DFT results

Within DFT-PBEsol, tetragonal HgBe2MgTe4 [P-42m, no. 111] is found to have a mh* (harmonic average over directions) of 0.215 mₑ, a VRH shear modulus G of 21.42 GPa, a VRH Young's modulus of 55.94 GPa, a frequency of the highest optical mode at Γ in the computed cell of 451.0 cm-1, a polycrystalline Poisson's ratio ν (Hill average) of 0.306 and an aggregate compressional wave velocity VP of 3.668 km s⁻¹.

Within r²SCAN+rVV10, monoclinic ZnGe4O9 [C2, no. 5] is found to have a mh* (harmonic average over directions) of 7.075 mₑ.

Within DFT (r2SCAN), triclinic Ga3AlCa6As8 [P1, no. 1] is found to have a mh* (harmonic average over directions) of 0.257 mₑ, a frequency of the highest optical mode at Γ in the computed cell of 344.2 cm-1 and a mixing enthalpy with respect to C2/c Ca3Al2As4 and C2/c Ca3Ga2As4 of 0.189 meV per atom.

tetragonal SnIn2F4 [I4/mmm, no. 139] was studied in DFT (LDA) (remark: doubtful: the gap is so narrow that the bands may be inverted), where its mh* (harmonic average over directions) equals 1.093 mₑ.

triclinic AlRbBr3Cl3 [P1, no. 1] was studied in r²SCAN+D3(BJ)-ATM (remark: doubtful), where its mh* (harmonic average over directions) equals 6.553 mₑ.

tetragonal ZnLi2GeS4 [I-42m, no. 121] was studied in DFT (r2SCAN) (remark: doubtful), where its mh* (harmonic average over directions) equals 1.354 mₑ.

orthorhombic B4Se4ClF3 [Amm2, no. 38] was studied in r²SCAN+D4, where its mh* (harmonic average over directions) equals 0.800 mₑ and its mixing enthalpy with respect to Amm2 BSeF and Amm2 BSeCl equals 3.658 meV per atom.

tetragonal Na3KTe2 [P-4m2, no. 115] was studied in HLE16 (remark: doubtful), where its mh* (harmonic average over directions) equals 1.748 mₑ.

Within MS2, orthorhombic Hf2SrBaO6 [Imm2, no. 44] (remark: doubtful) is found to have a mh* (harmonic average over directions) of 2.252 mₑ.

Within DFT (r2SCAN), tetragonal CaNaRbH4 [I4mm, no. 107] is found to have a mh* (harmonic average over directions) of 2.073 mₑ.

Within DFT (r2SCAN), SrCaNI [P-3m1] (remark: doubtful) is found to have a mh* (harmonic average over directions) of 4.441 mₑ.

monoclinic HfNa2Cl2Br4 [C2/m, no. 12] was studied in DFT (r2SCAN) (remark: doubtful), where its mh* (harmonic average over directions) equals 2.786 mₑ.

rhombohedral GaScO3 [R-3c, no. 167] was studied in DFT-PBEsol, where its mh* (harmonic average over directions) equals 1.117 mₑ.

Within DFT-PBEsol, rhombohedral AlInS3 [R32, no. 155] is found to have a mh* (harmonic average over directions) of 0.653 mₑ, a VRH shear modulus G of 36.38 GPa, a VRH Young's modulus of 96.34 GPa, a C11 of 149.9 GPa and a C12 of 76.79 GPa.

orthorhombic AgLi4NI2 [Immm, no. 71] was studied in DFT-PBEsol (remark: doubtful), where its mh* (harmonic average over directions) equals 1.026 mₑ.

tetragonal Be4SeTe3 [P-4m2, no. 115] was studied in mBEEF, where its mh* (harmonic average over directions) equals 0.327 mₑ.

Within TASK, trigonal Ag2CaS2 [P-3m1, no. 164] is found to have a mh* (harmonic average over directions) of 0.873 mₑ.

Within PBEsol+D3(BJ), monoclinic Bi4S4I3Cl [Cm, no. 8] (remark: doubtful) is found to have a mh* (harmonic average over directions) of 1.210 mₑ.

Within r²SCAN+D3(BJ), rhombohedral NbCs3SeTe3 [R3m, no. 160] is found to have a mh* (harmonic average over directions) of 1.212 mₑ.

monoclinic BiHgSbF8 [Cm, no. 8] was studied in r²SCAN+SOC, where its mh* (harmonic average over directions) equals 2.214 mₑ.

Within DFT-PBEsol, monoclinic SrSe3 [Pc, no. 7] is found to have a mh* (harmonic average over directions) of 0.134 mₑ, a VRH shear modulus G of 12.75 GPa, a VRH Young's modulus of 33.97 GPa, a polycrystalline Poisson's ratio ν (Hill average) of 0.332 and an aggregate compressional wave velocity VP of 3.205 km s⁻¹.

Within DFT (LDA), rhombohedral Pt4S7Te [R3m, no. 160] (remark: doubtful) is found to have a mh* (harmonic average over directions) of 1.168 mₑ.

monoclinic Ge5Si [P21, no. 4] was studied in DFT (r2SCAN), where its mh* (harmonic average over directions) equals 0.292 mₑ, its VRH shear modulus G equals 57.58 GPa, its VRH Young's modulus equals 134.2 GPa, its polycrystalline Poisson's ratio ν (Hill average) equals 0.165 and its Vickers hardness (empirical model) equals 8.694 GPa.

Within SCAN+rVV10, orthorhombic SnGeSeTe [Pmc21, no. 26] is found to have a mh* (harmonic average over directions) of 0.404 mₑ.